rev-vdW-DF2//r²SCAN+rVV10 gives the reaction O-Ti(OiPr)3* + H2O → O-Ti(OH)(OiPr)2* + iPrOH (co-reactant's ligand exchange; following O-H* + Ti(OiPr)4 → O-Ti(OiPr)3* + iPrOH; the grafted Ti is bonded to one O and one OH of the surface) on amorphous InGaZnO$_4$ with 6.9 OH groups per square nanometer (in-plane supercell area 1.16 nm²) (remark: not checked against measurements; one patch of a glass that a learned potential made) an adsorption energy before reaction (negative if bound) of -0.97 eV, a reaction energy (from the separated reactants to the separated products) of 0.07 eV, a reaction energy (from the separated reactants to the separated products, at the best site found) of 0.05 eV, a reaction energy (from the separated reactants to the adsorbed products, before desorption) of -0.46 eV and a desorption energy of the gaseous product of 0.53 eV.
HSE06 ΔSCF on r²SCAN+rVV10 geometries gives a Cl atom (in Cl2H2MoO2; bonded to Mo) of the adsorbed product of the step O-MoCl3(OH)* + H2O → O-MoCl2(OH)2* + HCl (earlier: MoCl5 binds at O-H and loses Cl as HCl, then H2O replaces the grafted group's Cl with OH, releasing HCl) on α-cristobalite SiO2(101) with 4.9 single silanols per nm² (coverage 0.61 per nm²) (remark: not checked against measurements; the product may have lower forms) a core-level Cl 2p3/2 binding-energy shift (relative to Cl bonded to H in gaseous HCl) of -2.10 eV.